Crystal, Symmetry, Case, Functional, Remark, Result
TaNbCo6, P4/mmm, -, SevenNet-0 (machine-learned potential), -, formation energy -0.20 eV atom⁻¹
Sn4SSeTe2, Pm, -, rSCAN, doubtful: it includes the strain energy of another functional's geometry, formation energy -0.33 eV atom⁻¹
TaCoCu, Imma, -, DFT-PBEsol, -, formation energy -0.05 eV atom⁻¹
Li2H6SeSO10, P1, -, DFT-PBEsol, -, d_max from Se to its first coordination shell 1.731 Å
IrRu3Si4, Pm, -, DFT (r2SCAN), doubtful: it includes the strain energy of another functional's geometry, formation energy -0.64 eV atom⁻¹
HfZrS4, -, sheet, optB86b-vdW, doubtful, electron effective mass m* 0.44 m_e
chalcopyrite CdSnP2, I-42d, -, DFT-PBEsol, without LO-TO splitting, maximum zone-center phonon frequency (no LO-TO splitting) 339 cm^-1
Pr2VFeO6, P21/c, -, PBE+U, 4f levels left out, "calculated E_g sampled on the k-grid (possibly larger than the full-zone gap, set to 0 when less than 0.1 eV) 1.34 eV"